GaAu (space group Pnma, #62), at the r2SCAN equilibrium geometry, lattice constants ordered b < a < c by r²SCAN with spin–orbit coupling + Boltzmann transport with a constant relaxation time (remark: the same calculation in r2SCAN missed its lab check on Hall coefficients for a constant mean free path; so anisotropic that a polycrystal's value can lie far from the mean) -> low-field Hall coefficient R<sub>0</sub> for H ∥ a at T = 295 K 0.326 ×10⁻¹⁰ m³/C, initial slope dρ_H/dB of the ordinary Hall resistivity for B ∥ b at 295 K (negative if electron-like) -1.27 ×10⁻¹⁰ m³/C, ordinary weak-field Hall coefficient at 295 K with the field along the c axis (negative for electron-like carriers) -0.232 ×10⁻¹⁰ m³/C, direction-averaged initial slope dρ_H/dB of the ordinary Hall resistivity at 295 K (negative if electron-like) -0.393 ×10⁻¹⁰ m³/C
β-Ga2O3 (C2/m) with Mo on 2.5% of the Ga sites (9.5×10²⁰ cm⁻³), periodic array of neutral dopants, site beside 6 O, at the undoped r2SCAN lattice, no spin-orbit coupling by TASK on r²SCAN geometries (remark: not checked against measurements) -> fraction of the conduction band edge state on molybdenum 0.5 %, exchange splitting of the conduction band minimum (minority minus majority spin) 0.026 eV
conversion of adsorbed CCHCHC(CH)CHC and adsorbed oxygen into adsorbed CCHCHC(C)CHC and adsorbed OH on Ru(0001) by rev-vdW-DF2 (remark: this method missed its lab check) -> energy barrier measured from the isolated adsorbed reactants 1.55 eV
bare W(110) slab, reaction HfCl4 → HfCl3* + Cl* at a full inhibitor layer of butanal (bound by butanal → C4H7O* + ½ H2; 4.0 per nm²), less one molecule per cell,, in-plane cell area 1.48 nm², pressure of the gas 10 Pa by transition-state theory on r²SCAN+rVV10 (remark: not checked against measurements; the product can fall back, so it assumes a further step that takes 1 s; with estimated vibrations) -> log10 of net reaction events per site per second at 150 °C, disregarding competing reactions 3.6, log10 of net reaction events per site per second at 250 °C, disregarding competing reactions 3.1, log10 of net reaction events per site per second at 350 °C, disregarding competing reactions 2.7
Al(CH<sub>3</sub>)I<sub>2</sub>(a) → Al(CH<sub>3</sub>)I(a) + I(a) on the Al-terminated (110) face of Al<sub>3</sub>Ti by optB88-vdW//rev-vdW-DF2 (remark: this method puts whole depositions too far uphill) -> reaction energy at infinite separation of the adsorbed species 0.04 eV
isolated slab with 6 metal-atom layers built from bulk ferroelectric Pca21 Hf<sub>0.5</sub>Zr<sub>0.5</sub>O<sub>2</sub> in the (001) orientation, polar axis c, Hf and Zr in alternate planes, 1×2 cell, with 2 × (OH⁻ added on the positive face and H⁺ added on the negative face), doped with 1 Ge for Hf per 53 Å² cell, dopants in the outermost cation layer at the polarization's positive face by r²SCAN+rVV10 (remark: not checked against measurements; sensitive to the arrangement of H; the k-mesh can miss a band edge) -> surface ionization energy at the positive end of the polarization 6.85 eV, ionization potential (IP) of the negative polar face 5.94 eV, EA of the positively polarized surface 2.70 eV, electron affinity (EA) on the face with negative polarisation charge 1.79 eV, calculated band gap (counting any surface states) 4.15 eV
3R-InSe, phosphorus interstitial defect by r²SCAN+rVV10 with HSE06 band edges (remark: a lower state may be missing) -> highest thermodynamically stable charge state 1 e, lower end of the stable charge-state range -1 e
amorphous In-Ga-Zn oxide (In:Ga:Zn = 3:2:1), O atom (bonded to 2 In and 2 Zn; 3.37 Å from the defect) at an O vacancy holding one H (charge +1; as H on metal; the missing O was bonded to 2 In, 1 Ga and 1 Zn; nearest metals Ga at 1.9 Å, Zn at 2.5 Å, In at 2.7 Å, In at 3.1 Å and In at 3.6 Å) by DFT-r2SCAN (remark: not checked against measurements; a learned potential made the glass; without the cell's charged background, about 0.2 eV higher per unit of positive charge; with the core hole its sign may differ) -> O 1s BE shift (initial state only) vs. mean O BE of the defect-free film 0.55 eV, O 1s binding energy shift without final-state effects, relative to the same atom in the absence of the defect 0.18 eV